{"compound": "intermetallic Pd8Pt2Ga", "space_group": "C2/m, No. 12", "method": "DFT (r2SCAN)", "density ρ [g/cc]": 13.33, "formation energy with respect to competing phases [meV per atom]": 11, "E_coh per atom [eV per atom]": 4.46, "N(EF) [per eV per atom]": 1.28}